Simulation summary

reaction CH3OH* → CH3* + OH* on Ru(10-15) precovered with 1.2 dmpd per nm², 1.69 nm² cell, dmpd: 2,4-dimethylpentadienyl; rev-vdW-DF2; d_TS(C-O), breaking bond 2.08 angstrom; abs(ν_imag) at the TS, rigid slab 518 cm-1; net charge on the adsorbate at the saddle point (Bader partitioning) -0.29 e; change in forward activation energy on including zero-point energy -0.15 eV
α-cristobalite SiO₂(101) with a single-silanol density of 4.9 nm⁻², band of the rock of CH3 bonded to Si (mixed with the antisymmetric Si-C stretch of CH3 bonded to Si; the 3rd highest in wavenumber of 3 such; 2 modes per cell) at the reacting site before the step O-SiMe3* + ZrCl4 → O-ZrCl3* + SiMe3Cl (earlier: SiMe3(NMe2) binds at O-H and loses NMe2 as HNMe2), cell covering 1.6 square nanometres; PBEsol (remark: not checked against measurements; less sure, as it couples to atoms that were held); I_IR per cell (E ⊥ surface) 0.1 km/mol
Co(0001) (clean surface), surface Co atom (bonded to 9 Co, and to S of the adsorbate; 0.1 Å above the adsorbate-free surface's top heavy atom; one of 2 alike) beside intact adsorbed PhSH, adsorbate coverage of 1.19 per nm²; r2SCAN ΔSCF on r2SCAN+rVV10 geometries (remark: its lab check passed, but had no case like this; at best metastable, as a reacted form is lower; about the mean of a spin-split line); Co 2p3/2 BE shift from the substrate signal -0.08 eV; Co 2p3/2 CLS in the initial-state approximation, relative to the substrate peak -0.18 eV; Co 2p3/2 XPS shift due to final-state effects, measured from the substrate's own peak 0.10 eV
amorphous In-Ga-Zn oxide (In:Ga:Zn = 3:2:1), O atom (neighbours Ga at 1.91 Å (which has 5 O), In at 2.12 Å (6 O), In at 2.22 Å (6 O), In at 2.45 Å (6 O)), defect-free, quenched sample 7; HSE06 ΔSCF on r2SCAN geometries (remark: not checked against measurements; a learned potential made the glass); O 1s core-level binding energy shift relative to the O average in the defect-free film -0.17 eV
PbS (space group Fm3̄m, no. 225), decohesion between adjacent (111) planes, cut with steps, periodic cell with sides 8.45 and 8.45 Å and included angle 60°; PBEsol on rescaled r2SCAN geometries (remark: not checked against measurements; may be of another magnetic state; may depend on the slab's thickness); relaxed work of separation W_sep for the lowest-energy structure found with r2SCAN (both surfaces combined) 0.886 J m⁻²
rearranged form of amorphous HfO2 with F, then modified (O replaced by 2 F: 2.5 per nm²), recoil ejection of HfF4 from the surface, kick along the outward normal to the group HfF4 as a whole with ligands that it shared with its neighbours, which has 1 Hf-F, 1 Hf-O and 3 F-Hf bonds to the surface and whose Hf lies 1.86 Å below the highest atom, 1.19 nm² cell at 0 K; RPBE on r2SCAN geometries (remark: not checked against measurements; a learned potential made the glass); E_removal (neutral HfF₄ to infinite separation, unrelaxed) 8.93 eV
AlCl adsorbed on a (111) rhodium surface already carrying 9.9 AlCl per square nanometer, 1.01 nm² of surface per periodic cell; rev-vdW-DF2 (remark: this method missed its lab check on clean surfaces; the layer rearranges into a higher form than its reference, and a lower one may exist); adsorption energy, with more negative values meaning stronger binding -1.19 eV; ΔE_ads relative to the clean surface (positive = weaker adsorption) 2.14 eV
SiO₂/Si₃N₄, Si atom (bonded to 3 N at 1.80 to 2.12 Å; 3.4 Å from the defect's centre; 6.3 Å into the amorphous Si3N4 from the other interface) at an N vacancy (charge -2; spin moment 1 μB; 4.6 Å into the amorphous Si3N4 from the interface) in a stack; HSE06 ΔSCF (remark: atoms' shifts narrowly missed their lab check; one small model of the interface; the mean of any spin-split line; atoms move off their sites; the frozen core made Si's shifts 12% too large in test molecules); core-level shift (CLS) of Si 2p from its mean binding energy inside the pristine (defect-free) amorphous Si₃N₄ -2.52 eV
Ru_i in a-SiBCN:H (8% H), charge 0 e, most stable site in each amorphous cell, cell-averaged; DD-PBE0 on r2SCAN geometries (remark: not checked against measurements; the glass is a bond-switching model; the guest binds to a flaw of the glass in some cells; the glass settled further in some cells); solution energy relative to a free Ru atom -4.26 eV
Si-H bond cleavage of cluster SiH₂(GeH₃)-H (SiGe model) by F⁻(aq) with NH₄⁺(aq), associative reaction path, 1 M etchant as a preformed complex, 3 added explicit waters; DLPNO-CCSD(T)/CBS//B3LYP-D4 plus ωB97M-V/SMD solvation (remark: this method missed its lab check; the change with temperature is unreliable); common logarithm of the transition-state theory (TST) rate per bond per second with 1 molar pre-associated etchant at 80 °C -3.7
AlN, vacancy-B pair (VN–BAl), +2 charge state, S = 1/2, symmetry close to Cs; DD-PBE0 on HSE06 geometries; total net spin on aluminum atoms 0.69 electrons; total net spin on boron atoms 0.04 electrons; total net spin on nitrogen atoms 0.27 electrons
the gas-phase abstraction Ni(EtCp)2 + CH3 → Ni(cyclo[C(CHCH3)CHCHCHCH])(EtCp) + CH4; ωB97X-D3(BJ); distance between the C and H atoms of the reacting bond in the first reactant 1.10 angstrom; Mayer bond order (MBO) of the reactive C–H bond in the first reactant 0.94; Hirshfeld charge q_Ni in reactant 1 0.22 e; first-reactant Hirshfeld net charge on the reacting C -0.07 e
tetragonal (P42/nmc) HfO2 with Mg on 3.12% of the cation sites and Mo on 3.12% of the cation sites, stress-free, one quasi-random Hf30MgMoO64 cell; PBEsol (remark: not checked against measurements); calculated energy band gap (counting any defect levels) 2.24 eV
ZnTe, O substitutional on Te (OTe), uncharged defect, oxygen relaxed away from the ideal site; r2SCAN + T-matrix and Boltzmann transport (remark: this method missed its lab check); defect concentration for a 10% reduction in lattice thermal conductivity at 300 K 5e+18 cm^-3; defect concentration for a 50% reduction in lattice thermal conductivity at 300 K 7.4e+19 cm^-3
Si–N bond cleavage in Si(NHSiH₃)(NH₂)₂-NH₂ (a silicon nitride cluster model) by OH⁻ with N(CH₃)₄⁺ in aqueous solution, associative reaction path, 1 M etchant as a preformed complex, 3 added explicit waters; B3LYP-D4/C-PCM (remark: this method missed its lab check; ωB97M-V's Si-N barriers are far below those from measured etch rates); free-energy increase ΔG at 25 °C between the two states identified by ωB97M-V as setting the barrier 75.0 kJ/mol
uncoated rutile-phase SnO₂(110), ordered monolayer of the phosphonic acid C6H7O3P (R-PO(OH)2 → RPO3H* + H*, R = phenyl, H* on a surface anion), 2.33 × 10¹⁴ molecules/cm², 1 per cell; rev-vdW-DF2 (remark: this kind of calculation missed its lab check; sensitive to the slab's thickness; such tilts were far too large; protons moved, so the layer isn't quite the equation's product); tail tilt angle θ from the surface normal 29 degrees
amorphous-phase Ir₃₅Ti₆₅, melted and then quenched; PBEsol (remark: a learned potential made the glass); typical Ir–Ir nearest-neighbor distance 2.79 angstrom; representative nearest-Ti distance for Ir atoms 2.50 angstrom; typical Ti–Ti nearest-neighbor distance 2.73 angstrom
WC (space group P6̄m2, no. 187), WC structure, (112̄0) biaxial tension, equal in-plane strains, zero out-of-plane normal stress; r2SCAN; ε_zz at ε_xx = ε_yy = 0.8% -0.4 %; ε_zz at ε_xx = ε_yy = 2% -1.0 %; ε_zz at ε_xx = ε_yy = 4% -1.8 %; ε_zz at ε_xx = ε_yy = 6% -2.5 %; ε_zz at ε_xx = ε_yy = 8% -3.1 %; ε_zz at ε_xx = ε_yy = 10% -3.6 %
O dangling bond (backed by one Al) near the interface of amorphous Al₂O₃ on monolayer MoS₂, 0.9 Å into the amorphous Al2O3 from interface 2, total charge 0, reaction: O-H → bare O + H on a nearby anion; HISS (remark: one path at one site in one model; the atom ends bonded to another, not bare; a route with other bond changes is lower; not checked against measurements); activation energy for the reverse reaction, E_a,r 0.28 eV
gaseous AlCl2(OtBu), name: (tert-butoxo)dichloroaluminium; binary-encounter-Bethe (BEB) theory on G0W0 levels//ωB97X-D3(BJ) (remark: not checked against measurements); total electron-impact ionization cross section at 100 eV 21.4 Å²; total electron-impact ionization cross section at 200 eV 16.9 Å²; total electron-impact ionization cross section at 500 eV 9.80 Å²; total electron-impact ionization cross section at 1000 eV 5.92 Å²
Nb₂O₅ in the amorphous state, reaction Nb-O + NH3 → Nb-NH2 + H-O of one molecule with one Nb-O bond, a single typical 2.05 Å bond between the attacked Nb (bound to 7 O) and the leaving O (bound to 2 Nb, bond angle 110°); rev-vdW-DF2 on r2SCAN+rVV10 geometries (remark: barely checked against measurements; a learned potential made the glass; other bonds change too; probably about 0.2 eV too low, to judge by coupled cluster on molecules; the search is unsure in glasses with a metal; the attacked bond doesn't fully break); E_TS (vs. free gas + empty glass) 1.45 eV
Ga at the coincidence-site interface joining Mo(001) to TiN(001), Γ = 1/0.79 atoms/nm², 8:9 interface supercell, twisted by 45°, TiN lattice strained -0.7% and -0.7%; RPBE (remark: not checked against measurements; an idealized interface, with no sites tried inside the TiN); min E_seg vs. substitutional solute in bulk Mo (E_seg < 0: segregation favored) -1.45 eV
OH-terminated anatase TiO₂(001) (4.7 terminal OH nm⁻²), surface O atom (bonded to 2 Ti, and to Hf of the adsorbate; 1.4 Å below the adsorbate-free surface's top heavy atom; one of 2 alike) beside intact adsorbed HfF4, adsorbate coverage of 0.78 per nm²; PBEsol ΔSCF on r2SCAN+rVV10 geometries (remark: its lab check passed, but had no case like this; the real surface's full reconstruction is left out); O 1s core-level binding energy (CLBE, from the surface's pre-adsorption vacuum level, aligned to one measured peak) 535.55 eV; O 1s BE shift from the substrate signal -0.14 eV
rutile GeO₂ (space group P4₂/mnm, no. 136), Ga-Al pair (GaGe–AlGe), charge 0, spin 1, about Cs symmetry, nucleus: Al with 6 O at 1.84 to 2.00 Å, part of the defect, 2.0 Å from the atom with the most spin; DD-PBE0 on HSE06 geometries; ²⁷Al C_Q -4.67 MHz; spin-up minus spin-down electron count in the atom's Voronoi cell -0.007 electrons